1. Cd4SSe3 (Pmmm): vdW-DF-C09 (remark: doubtful) density of states within about 0.2 eV of the Fermi level 0.137 states/eV per atom
2. RbO$_{4}$I (F$\bar{4}$3m, cubic): PBE0 calculated band gap 4.69 eV
3. ordered GaTe$_{0.25}$Se$_{0.75}$ (P3m1, trigonal): PBE+D3(BJ) (remark: without LO-TO splitting) top optical phonon 296 cm⁻¹
4. Si$_{3}$H (P$\bar{3}$m1, trigonal), under biaxial strain of +2% in the (0001) plane: PBEsol0 calculated smallest direct gap 2.484 eV
5. Hf$_{3}$Si$_{3}$N$_{8}$ (R3, rhombohedral), +0.75% uniaxial deformation along [0001]: HSE06@PBE calculated band gap 4.01 eV
6. Ga$_{2}$Al$_{2}$N$_{3}$Sb (Pm, monoclinic), under biaxial strain of -2.25% in the (001) plane: DFT (PBEsol) volume 14.2 Å³ per atom
7. CdNTe$_{3}$ (C2/m, monoclinic): RPBE+D3 (remark: doubtful: it includes the strain energy of another functional's geometry) energy of formation 0.39 eV per atom
8. RuAg$_{2}$ (Fm$\bar{3}$m, cubic): LAK (remark: doubtful) mean Fermi velocity 3.360 10⁵ m/s
9. ordered Hf$_{0.5}$Ti$_{0.5}$O$_{2}$ (Cm, monoclinic): DFT (r2SCAN) shortest distance from O to its first shell of neighbours 1.740 Å, longest distance from O to its first shell of neighbours 2.324 Å
10. Hf$_{5}$N$_{5}$O$_{2}$ (C2/m, monoclinic), under biaxial strain of +0.8% in the (001) plane: DFT (PBE) lattice constant a 10.49 Å, lattice constant b 3.093 Å, lattice constant c 9.070 Å, density 11.65 g/cm³, mean distance to the nearest neighbour 2.179 Å, shortest distance from Hf to its first shell of neighbours 2.114 Å
11. ordered W$_{0.5}$Mo$_{0.5}$Se$_{2}$ (P$\bar{6}$m2, hexagonal), ε$_{biax}$ = +1.5% in the (0001) plane, all other strains zero: GFN1-xTB (tight binding) (remark: without LO-TO splitting) top optical phonon 298 cm⁻¹
12. In$_{2}$B$_{2}$P$_{3}$As (Pmm2, orthorhombic), under biaxial strain of -0.75% in the (100) plane: PET-OMat-S (machine-learned potential) energy relative to the unstrained cell 0.676 meV/atom, mean in-plane stress, positive in tension -0.788 GPa